## reactant complex of the gas-phase oxidative addition CoCp(CO) + CH3CH2I → Co(C2H5)CpI(CO), triplet
PW6B95-D3(BJ)//ωB97X-D3(BJ) results
remark: not checked against measurements
enthalpy relative to the separated reactants at 298 K: -29.8 kJ mol⁻¹

## IrAl (#221), antiphase domain boundary on (112), with a shift of 1/2[11-1], after sliding sideways from the ideal structure
LDA on r²SCAN geometries results
remark: the same calculation in r2SCAN missed its lab check
fault energy per unit area: 1053 mJ/m²

## the gas-phase oxidative addition Rh(acac)(CO) + SiH4 → RhH(SiH3)(acac)(CO), acac: acetylacetonate
collision theory for hard spheres 5 Å across results
remark: not checked against measurements; no saddle was found, and the real rate may be far lower; may be far slower at low pressure
log10 of an upper bound on the high-pressure-limit rate coefficient in cm³ molecule⁻¹ s⁻¹ at 100 °C: -9.4
log10 of an upper bound on the high-pressure-limit rate coefficient in cm³ molecule⁻¹ s⁻¹ at 200 °C: -9.3
log10 of an upper bound on the high-pressure-limit rate coefficient in cm³ molecule⁻¹ s⁻¹ at 300 °C: -9.3
log10 of an upper bound on the high-pressure-limit rate coefficient in cm³ molecule⁻¹ s⁻¹ at 400 °C: -9.3

## O vacancy plus 2 extra H atoms near the interface between (001)-oriented bixbyite In₂O₃ and an amorphous Al₂O₃ overlayer, 0.1 Å into the amorphous Al2O3 from interface 1
HISS results
remark: one site in one model; a nearby site is lower; a lower state of another sort isn't counted; a lower structure may be missing; the passivant doesn't stay bonded at the defect; the defect moves or rebonds away from this site; includes a wider rearrangement of the stack; an unsure charge correction; not checked against measurements
passivation energy (negative if exothermic) referenced to molecular H₂, for EF at mid-gap in bixbyite In₂O₃: -4.51 eV

## adlayer of N(CH₃)₂ on the Si-terminated (110) surface of Mo₃Si, 1.35 nm² cell
RPBE//rev-vdW-DF2 results
remark: not checked against measurements; a forced packing, past saturation
adlayer energy of formation normalized per adsorbate, 6.7 adsorbates per nm², reference gases CH₄, NH₃ and H₂: 3.49 eV
adlayer energy of formation normalized per adsorbate, 7.4 adsorbates per nm², reference gases CH₄, NH₃ and H₂: 3.95 eV

## a single C adatom on bare GaN(10-10)
rev-vdW-DF2 results
remark: the same calculation in r2SCAN+rVV10 missed its lab check on barriers; the adatom is metastable, as it's lower once it enters or rearranges the surface
ΔE_hop, easy direction: 2.533 eV
adatom migration barrier for hopping in the second most favorable direction: 3.113 eV

## amorphous InGaZnO₄ cooled from the melt at 3 K/ps, O atom (bonded to 1 Ga and 2 Zn; 2.58 Å from the defect) at interstitial H (charge -1; as H on metal; nearest metals Zn at 1.7 Å, Zn at 1.9 Å, In at 2.2 Å, Ga at 2.7 Å and Ga at 3.1 Å)
LAK on r²SCAN geometries results
remark: such values missed their lab check; a learned potential made the glass; usually not the lowest form at this charge; includes a lasting rearrangement of the glass
¹⁷O quadrupolar coupling constant C_Q: 4.90 MHz

## amorphous Si3N4, reaction Si-N + HF → Si-F + H-N of one molecule with one Si-N bond, at one 1.75 Å bond picked as typical, with the attacked Si bonded to 4 N, and the leaving N to 3 Si at angles of 113° and 123° to the bond, in the product
r²SCAN+rVV10 results
remark: a learned potential made the glass; other bonds change too; the molecule splits at another bond first; the attacked bond doesn't fully break
attacked-Si Bader charge: 3.12 e
Bader charge of the leaving nitrogen: -2.03 e
Bader charge of the fluorine from the molecule: -0.91 e
net Bader charge on the transferring H: 0.46 e

## TS for gas-phase protolytic ligand exchange between NbF₅ and HN(CH₃)₂ forming Nb(N(CH₃)₂)F₄ with release of HF, singlet path
ωB97X-D3(BJ) results
d(Nb–F) of the breaking bond: 2.46 Å
Mayer bond order of the breaking Nb–F bond: 0.26
d(H–N) of the breaking bond: 2.17 Å
Mayer bond order of the breaking H–N bond: 0.00
r_Nb–N (forming bond): 1.99 Å
Mayer bond order of the forming Nb-N bond: 0.96

## monoclinic hafnium dioxide, fluorine at the oxygen position next to carbon at the oxygen position, charge +2, spin 1/2, on the O site with 3 Hf at a mean 2.08 Å and the O site with 3 Hf at a mean 2.08 Å, about C1 symmetry, nucleus: O with 4 Hf at 2.09 to 2.23 Å, 2.68 Å from the atom with the most spin
DFT-HSE06 results
l = 1 component of the spin population in the atom's PAW sphere: 0.008 electrons

## RhAl (rhodium aluminide) (#221), freestanding [111]-oriented nanowire, 1.33 nm in diameter,, 54 atoms per repeat, as Al27Rh27, 300 K, current along the wire
RPBE on rescaled r²SCAN geometries results
remark: not checked against measurements
Sharvin conductance: 5.86 G₀
G_ballistic/A: 0.319 ×10¹⁵ S/m²
specific ballistic conductance (G/A) divided by its bulk value: 0.749
conductivity relative to bulk at the same constant relaxation time: 0.245

## wurtzite GaN with Y on 16.7% of the cation sites, (0001) film at -1% biaxial strain, one quasi-random Ga40Y8N48 cell, uniform polarization reversal through the layered hexagonal structure
DFT-PBEsol results
remark: not checked against measurements
activation barrier for ferroelectric switching: 463.8 meV per formula unit
energy difference between the reversed and initial states at fixed dopant positions: 3.2 meV per formula unit

## Si(100)-(2×1), with one NH2 and one H on each dimer, and every NH2 on the same side of the row, band of the rock of NH2 bonded to Si (mixed with the Si-N stretch of NH2 bonded to Si; the lower in wavenumber of 2 such; 3 modes per cell) at the reacting site after the step N-H* + MoO2Cl2 → N-MoO2Cl* + HCl, 1.2 nm² cell
r²SCAN+rVV10 results
remark: the product may have lower forms
intensity-weighted centroid of the harmonic frequencies: 830 cm⁻¹
ν̃_harm with H replaced by ²H: 665 cm⁻¹

## SiOCH, modeled as methylated amorphous SiO₂ with 2.8 Si-CH₃ and 1.4 OH per nm², reaction O-H* + Al(iBu)3 → O-Al(iBu)2* + isobutane (Al(iBu)3 = triisobutylaluminium), 1.45 nm² cell
rev-vdW-DF2//r²SCAN+rVV10 results
remark: not checked against measurements; one patch of a glass that a learned potential made; the slab may have a lower form
ΔE_rxn (separated reactants → adsorbed products): -2.60 eV
ΔE, separated reactants → separated products: -2.27 eV
ΔE_des (gaseous product): 0.33 eV

## gaseous GeF3Cl, name: chlorotrifluorogermane
ωB97M-V//ωB97X-D3(BJ) results
positive-ion energy change on relaxing from the neutral's geometry: -0.72 eV
energy of the optimised anion relative to the vertically formed anion: -1.46 eV

## 2H-aluminum nitride, carbon at the aluminum position, charge +2, spin 1/2, about Cs symmetry, nucleus: Al with 4 N at 1.89 to 1.90 Å, 4.61 Å from the atom with the most spin, mean of 2 alike
DFT-HSE06 results
remark: the isotropic part lacks core polarization
²⁷Al principal hyperfine constant Aii (smallest in magnitude): 3.34 MHz
²⁷Al principal hyperfine constant Aii (middle in magnitude): 3.36 MHz
largest-magnitude principal value of the ²⁷Al hyperfine tensor: 6.83 MHz